{"compound": "interstitial-type H defect near the interface of a monoclinic HfO₂(001) layer on non-crystalline SiO₂", "system": "in monoclinic HfO₂, 2.3 Å from interface 2, bonded to 1 O in the +1 charge state and to 2 Hf in the -1 charge state", "method": "HSE06 hybrid DFT", "remark": "one site in one model; one charge is only metastable; its depth differs with its charge; this method missed its lab check", "height of the +1/0 charge-state transition level above the valence band maximum of monoclinic HfO₂ [eV]": 6.43, "(+1/0) charge transition level below the CBM of monoclinic HfO₂ [eV]": -0.75, "(+1/0) charge transition level above the a-SiO₂ VBM [eV]": 7.03, "depth of the (+1/0) defect level below the conduction band edge of amorphous SiO₂ [eV]": 0.44}